First-principles data

Cu-Al compound CuAl₂ [I4/mcm, #140], randomly distributed substitutional Ru on Cu sites, 11.9 per 100 lattice sites, or 36% of the Cu sites, atoms at rest, averaged over directions
functional: PBEsol + Kubo-Greenwood
residual resistivity: 55.3 μΩ cm
residual resistivity per defect concentration: 4.6 μΩ cm per % of sites